First-principles data

formula	symmetry	theory	result
As1 La1 Pd1	P6₃/mmc, no. 194	r2SCAN meta-GGA	percent change in lattice parameter a per 1% change in volume 0.23; Δc/c (%) per 1% ΔV/V 0.54
B4 Nb3	Immm, no. 71	r2SCAN meta-GGA	percent change in lattice parameter a per 1% change in volume 0.31; axial strain ε_b (%) at a volume strain of 1% 0.37; Δc/c (%) per 1% ΔV/V 0.33
Ba3InCl3F6	P63/m	r2SCAN meta-GGA	percent change in lattice parameter a per 1% change in volume 0.37; Δc/c (%) per 1% ΔV/V 0.26
BaAg2GeS4	I-42m	r2SCAN meta-GGA	percent change in lattice parameter a per 1% change in volume 0.15; Δc/c (%) per 1% ΔV/V 0.70
O3 Sn2 Sr1	Pcca, no. 54	r2SCAN+rVV10	percent change in lattice parameter a per 1% change in volume 0.04; axial strain ε_b (%) at a volume strain of 1% 0.76; Δc/c (%) per 1% ΔV/V 0.20
As1 Pt1 Y1	P6₃/mmc, no. 194	r2SCAN meta-GGA	percent change in lattice parameter a per 1% change in volume 0.20; Δc/c (%) per 1% ΔV/V 0.61
β-InSe	P63/mmc	r2SCAN+rVV10	percent change in lattice parameter a per 1% change in volume 0.20; Δc/c (%) per 1% ΔV/V 0.60
Cu2 Ge2 Sr1	I4/mmm, no. 139	r2SCAN meta-GGA	percent change in lattice parameter a per 1% change in volume 0.33; Δc/c (%) per 1% ΔV/V 0.34